We ran r2SCAN+rVV10 on one H2 molecule in amorphous GeSe2 (at one cell's bottleneck, centred 2.29 Å from the nearest atom of the undisturbed glass, closest contact H to Se 2.49 Å) (remark: not checked against measurements; a learned potential made the glass) and found that its E_a for permeation (highest transition state on the easiest route through the glass vs. the free gas) is 0.42 eV, its diffusion barrier (highest point on the lowest-barrier path through the glass, relative to the lowest-energy site) is 0.54 eV and its zero-point energy correction to the permeation barrier is 0.09 eV.